Computed values

Compound; Symmetry; System; Functional; Remark; Result
wurtzite AlN; P63mc; Ge on Al's site next to Hf on Al's site, in its lowest form at each charge; DFT-HSE06; not checked against measurements; "relaxation volume of the defect with charge 0 14.5 Å^3; formation energy sensitivity to equibiaxial tensile strain in the (001) plane for the defect with charge 0, ∂E_form/∂ε -239 meV/%; strain derivative of the defect formation energy for uniaxial stress along [100] (tensile strain positive), charge state 0, minimum over defect orientations -99 meV/%; maximum ∂E_form/∂ε over orientations, uniaxial tension along [100] with lateral relaxation, charge state 0 -78 meV/%"
Si(110) surface with each outermost Si atom capped by one H atom; -; "surface Si atom (bonded to H and 3 Si; 2.0 Å below the adsorbate-free surface's top heavy atom) beside reacted Cl2 (split into 2 × Cl (on Si)), coverage 0.80 per nm²"; HSE06 ΔSCF on r2SCAN+rVV10 geometries; other products may be lower; "Si 2p3/2 binding energy (referenced to the vacuum level of the adsorbate-free surface, calibrated to one measured line) 104.12 eV; XPS chemical shift of Si 2p3/2 from the substrate component 0.16 eV"
corundum (Al2O3); -; F–Zn complex (F_O–Zn_Al), charge +1, spin 1/2, about C1 symmetry, nucleus: Al with 6 O at 1.83 to 1.99 Å, 1.91 Å from the atom with the most spin; r2SCAN on HSE06 geometries; -; "quadrupole coupling constant C_Q(²⁷Al) -2.55 MHz; N↑ − N↓ in the atom's Voronoi cell -0.006 electrons"
gas-phase dissociative electron attachment e⁻ + CoH(iPr-amd) → CoH + iPr-amd⁻; -; iPr-amd: N,N'-diisopropylacetamidinato; ωB97M-V//ωB97X-D3(BJ); not checked against measurements; thermodynamic energy threshold E_thr at 0 K 1.64 eV
fluorine substituting for oxygen in amorphous indium gallium oxide with In:Ga = 1:2; -; at an O site originally bonded to Ga at 1.83 Å, In at 2.06 Å, In at 2.15 Å, Fermi level at the conduction band minimum, against ½F2 and ½O2; HSE06 (relaxed in HSE06); "a learned potential made the glass; not checked against measurements; one site in one model; it settled at another place or with other bonds; includes a lasting rearrangement of the glass"; E_form, charge state +1 -0.43 eV
amorphous In-Ga-Zn oxide (In:Ga:Zn = 3:1:1); -; "Zn atom (bonded to 4 O; 3.91 Å from the defect) at interstitial H (charge -1; as H on metal; nearest metals Zn at 1.6 Å, In at 2.3 Å, In at 2.6 Å, Zn at 3.7 Å and Ga at 3.7 Å)"; LAK on r2SCAN geometries; "such values missed their lab check; a learned potential made the glass; usually not the lowest form at this charge; includes a lasting rearrangement of the glass"; ⁶⁷Zn NMR quadrupolar coupling parameter C_Q 31.1 MHz
SiH3SiH2SiH2 on the Si-terminated IrSi(011) surface (axes b < a < c) with a precoverage of 8.9 Cl per nm²; -; 1.57 nm² cell; optB88-vdW//rev-vdW-DF2; "the same calculation in rev-vdW-DF2 missed its lab check on clean surfaces; an adsorbate has partly split; an adsorbed state may be short-lived"; change in adsorption energy relative to the clean surface (positive = weaker binding) 1.15 eV
amorphous In-Ga-Zn-O (In:Ga:Zn = 3:2:1); -; "In atom (bonded to 6 O; 3.73 Å from the defect) at interstitial H (charge -1; as H on metal; nearest metals Ga at 1.6 Å, Ga at 2.9 Å, In at 3.0 Å, Zn at 3.5 Å and Ga at 3.5 Å)"; DFT-r2SCAN; "such values missed their lab check, which had only other elements; a learned potential made the glass; usually not the lowest form at this charge; the sign means little, as η is near 1"; "¹¹⁵In quadrupole coupling C_Q (eQV_zz/h) 161 MHz; quadrupole asymmetry parameter η 0.94"
amorphous In-Zn oxide (In:Zn = 5:1); -; "In atom (bonded to 6 O; to 5 O without the defect; 3.37 Å from the defect) at interstitial H (charge +1; as a hydroxyl; nearest metals Zn at 2.5 Å, In at 2.6 Å, In at 2.7 Å, In at 2.9 Å and In at 3.1 Å)"; HSE06 on r2SCAN geometries; "such values missed their lab check, which had only other elements; a learned potential made the glass"; ¹¹⁵In quadrupole coupling C_Q (eQV_zz/h) 234 MHz
a-Ta2O5 with OH coverage of 4.7 nm⁻²; -; "surface Ta atom (bonded to 5 O, and to O of the adsorbate; 1.9 Å below the adsorbate-free surface's top heavy atom) beside reacted acetic acid (split into C2H3O2 (on Ta) and H (on O)), coverage 0.79 per nm²"; r2SCAN ΔSCF on r2SCAN+rVV10 geometries; "its lab check passed, but had no case like this; one small patch, and a learned potential made the glass; the surface is metastable, as it has a lower form; its calibration, in a metal, may not carry over; other products may be lower; less sure for a transition metal in a compound"; Ta 4f7/2 binding energy (referenced to the vacuum level of the adsorbate-free surface, calibrated to one measured line) 31.19 eV
cubic Y2O3; -; Ca-on-Y substitution (Ca_Y), charge 0, spin 1/2, on the Y site with 6 O at a mean 2.28 Å, about C1 symmetry, nucleus: O with 3 Y at 2.30 to 2.53 Å and 1 Ca at 2.52 Å, with the most spin; PBEsol on HSE06 geometries; a lower, rearranged state exists; "¹⁷O Fermi contact term -15.7 MHz; anisotropic part b of the ¹⁷O hyperfine interaction (A∥ = a_iso + 2b) -68.6 MHz; quadrupolar coupling constant χ of oxygen-17 -8.33 MHz; N↑ − N↓ in the atom's Voronoi cell 0.480 electrons"
Cu; Fm-3m; Ni-Cl pair (Ni on Cu's site and Cl on Cu's site), 108-site supercell, 2.24 Å apart, on lattice sites 2.53 Å apart, sharing 4 host neighbours; PBEsol on rescaled r2SCAN geometries; the same calculation in r2SCAN missed its lab check on indium's pairs in Cu and Ag; E_b (positive if bound) 0.027 eV